SiO₂/GaN(11̄00) stack, N atom (bonded to 1 Si at 1.78 Å and 3 Ga at 1.89 to 1.99 Å; 1.9 Å from the defect's centre; 0.9 Å into the GaN from the interface) at a Ga dangling bond (backed by three N) (charge +1; 1.0 Å into the GaN from the interface) in a stack
functional: HSE
remark: one small model of the interface
intrinsic-atomic-orbital (IAO) charge of N (ground state): -0.93 e